Computed values

Formula & Space group & Functional & Result \\
\hline
KLuCdF$_{6}$ & P$\bar{6}$ & r2SCAN & density 6.44 g/cm³; cohesive energy 4.73 eV/atom \\
YZr$_{3}$S$_{6}$ & P6$_{3}$22 & PBE & density 4.04 g/cm³; energy above competing phases 55 meV/atom; cohesive energy 5.83 eV/atom; states at Fermi level 0.44 per eV per atom \\